Computed values

We ran DFT-LDA on zinc tin trioxide (ZnSnO3) (R3c, #161) (biaxially strained by +3% in the (0001) plane, cell otherwise fixed) and found that its mean electron effective mass is 0.13 m_e.

We ran DFT (PBEsol) on Cu4TiS4 (I-42m, #121) ((001) biaxial strain, ε = -3%) and found that its mean electron effective mass is 0.77 m_e.

We ran DFT (PBE) on K2BiNbO6 (Fm-3m, #225) (under an applied pressure of 2 GPa) and found that its mean electron effective mass is 0.25 m_e.

When SrLaInO4 (I4mm, #107) is calculated with DFT (PBE), the mean electron effective mass is 0.38 m_e.

When InLiTe (Pnma) is calculated with DFT (PBEsol), the mean electron effective mass is 0.24 m_e.

We ran DFT (PBEsol) on tetragonal perovskite barium titanium oxide ((110) biaxial strain, ε = +2.4%) and found that its mean electron effective mass is 0.66 m_e. Experiment gives BaTiO3 (P4mm) an electron mass of 6.5 m_e (n-type).

When InAlBN3 (P3m1, #156) is calculated with r2SCAN meta-GGA, the mean electron effective mass is 0.27 m_e.

We ran DFT (PBEsol) on Li2SrTaNbO7 (P4/nmm) and found that its mean electron effective mass is 0.42 m_e.

When strontium tin oxide (SrSnO3) (R-3, #148) (with the lattice vectors of CdSnO3) is calculated with MS2, the mean electron effective mass is 0.36 m_e.

We ran DFT-LDA on TiO2 (P6422) (-3% biaxial strain in the (0001) plane) and found that its mean electron effective mass is 1.12 m_e. Experiment gives unstrained TiO2 (anatase, I41/amd) an electron mass of 1 m_e (single crystal).

We ran GFN1-xTB (tight binding) on W3MoS4Se4 (P3m1, #156) (biaxially strained by -3% in the (0001) plane, cell otherwise fixed) and found that its mean electron effective mass is 0.79 m_e.

We ran DFT (PBE) on Ga3AlO6 (R3, #146) ((0001) biaxial strain, ε = +2%) and found that its mean electron effective mass is 0.24 m_e.